First-principles data

Within LAK on r2SCAN geometries, an O atom (neighbours Ga at 1.80 Å (which has 4 O), Zn at 1.98 Å (4 O), In at 2.06 Å (3 O); 1.76 Å from the defect) at an O vacancy (charge +1; the missing O was bonded to 3 In and 1 Ga; nearest metals Ga at 2.2 Å, In at 2.3 Å, In at 2.4 Å, In at 2.8 Å and In at 3.0 Å) in reduced-density amorphous InGaZnO₄ (ρ = 5.53 g cm⁻³) (remark: not checked against measurements; a learned potential made the glass; this form is never the stable one in HSE06) is found to have a ¹⁷O isotropic hyperfine coupling constant of -33.8 MHz, a ¹⁷O hyperfine coupling A_xx (smallest-magnitude principal value) of -21.8 MHz, a principal ¹⁷O HFCC (middle in magnitude) of -22.1 MHz and a principal value of A(¹⁷O) with the largest magnitude of -57.5 MHz.
Within transition-state theory on rev-vdW-DF2//r2SCAN+rVV10, the reaction O-H* + LaCp3 → O-La(C5H5)2* + CpH (LaCp3 = tris(cyclopentadienyl)lanthanum) on amorphous SiO₂ surface with an OH density of 4.1 nm⁻² (1.45 nm² cell, gas at 10 Pa) (remark: not checked against measurements; one patch of a glass that a learned potential made; the slab has a lower form) is found to have a k_B T² d ln k_des/dT for the gaseous product at 250 °C of 0.45 eV and a log10 of the desorption rate constant of the gaseous product in s⁻¹ at 250 °C of 12.3.
the aqueous conversion of [BaCl(OH)(H2O)7] (distorted tricapped trigonal prismatic, singlet) to [BaCl(OH)(H2O)3] (trigonal bipyramidal, singlet) (balanced by liquid water) was studied in LC-ωPBE-D3(BJ)/SMD//B3LYP-D4 with no outer waters (remark: not checked against measurements), where its standard Gibbs free energy change at 25 °C equals -7.9 kJ/mol.
ZrAs (Fm-3m) (r2SCAN structure) was studied in HSE06 + Boltzmann transport with a constant relaxation time (remark: the same calculation in r2SCAN missed its lab check on Hall coefficients for a constant mean free path; the lattice has imaginary phonons at 295 K in one or more functionals), where its ordinary R_H (295 K, B → 0) equals -1.91 ×10⁻¹⁰ m³/C.
Within r2SCAN with spin–orbit coupling + Boltzmann transport with a constant mean free path, monoclinic Ga₉Rh₂ (Pc) (r2SCAN structure, axes b < a < c) (remark: the same calculation in r2SCAN missed its lab check) is found to have a direction-averaged initial slope dρ_H/dB of the ordinary Hall resistivity at 295 K (negative if electron-like) of -0.748 ×10⁻¹⁰ m³/C.
An unsupported Ø 0.95 nm nanowire with [110] axial orientation, made of tetragonal tantalum arsenide (I4₁md) (20 atoms per repeat, as Ta10As10, 300 K, current along the wire) was studied in PBEsol + non-self-consistent spin-orbit coupling on rescaled r2SCAN geometries (remark: not checked against measurements; partly reconstructed from the ideal cut), where its ballistic Landauer conductance equals 1.55 G₀, its ballistic conductance normalised to cross-sectional area equals 0.170 ×10¹⁵ S/m², its specific ballistic conductance (G/A) divided by its bulk value equals 4.76 and its ratio of electrical conductivity to that of the bulk for a common constant relaxation time equals 2.24.
Within HSE06 at r2SCAN's lattice, the Oᵢ–Hᵢ complex in monoclinic hafnium oxide (P2₁/c) (charge +1, at a 3-fold site of O, C1 symmetry, local vibrational mode: the highest of 4, mainly a stretch of O-H) is found to have a ν_harm of 3594 cm⁻¹.
one N atom replacing one O atom in amorphous In-Zn oxide (In:Zn atomic ratio 1:5) (at an O site originally bonded to Zn at 1.90 Å, Zn at 1.91 Å, Zn at 1.92 Å, In at 2.30 Å) was studied in DD-PBE0 (remark: a learned potential made the glass; not checked against measurements, and a related check on crystals missed; a single hole may be bound too weakly; one site in one model; may include the glass's own relaxation), where its effective correlation energy U equals -0.04 eV.
An O atom (in C6H15O3Si; bonded to C and Si; accepting an H bond from O; one of 3 alike) of the adsorbed product of the step O-H* + Si(OEt)4 → O-Si(OEt)3* + EtOH on hydroxylated α-Al2O3(0001), with 15.3 bridging OH per nm² (coverage 0.73 per nm²) was studied in r2SCAN on r2SCAN+rVV10 geometries (remark: the product may have lower forms), where its Q_Bader of O (ground state) equals -1.39 e, its q_Bader(O) with the core hole (hole charge included) equals -0.79 e and its Bader electrons gained by the adsorbate upon core-hole creation (overestimates the charge transfer) equals 0.13.
Within harmonic transition-state theory on r2SCAN+rVV10//rev-vdW-DF2, cleavage of H from the cyclic adsorbate cyclo[C(C(CH₂)₂)CH(O)CHC(CH₂)CHCH]*, leaving cyclo[C(C(CH₂)₂)CH(O)CHC(CH)CHCH]* and H*, on Ru(0001) (remark: the same calculation in rev-vdW-DF2 missed its lab check on barriers) is found to have a log10 k_f(200 °C) in s⁻¹ of 4.1, a log10 k_f(300 °C) in s⁻¹ of 5.7, a log10 k_f(400 °C) in s⁻¹ of 6.8 and a log10(k_rev/s⁻¹) at 300 °C, per site at unit coverages of 7.4.
The reaction PCl3 → PCl2* + Cl* (opening one of the surface's Si-Si bonds) on Si(100)-(2×1), with one Cl on each dimer atom (1.18 nm² cell) was studied in optB88-vdW//r2SCAN+rVV10 (remark: r2SCAN+rVV10 missed its lab check on barriers), where its activation barrier from the adsorbed state equals 2.19 eV and its TS energy relative to separated reactants equals 1.79 eV.
Within HSE06 (relaxed in HSE06), amorphous Ga₂O₃ containing one interstitial N₂ molecule (at a site beside a void where it rests at charge 0 as an N2 molecule, with N bonded to no metal, and N bonded to no metal, Fermi level at the conduction band minimum, against N2 gas) (remark: a learned potential made the glass; not checked against measurements; without dispersion; one site in one model) is found to have a formation energy in charge state 0 of 0.72 eV.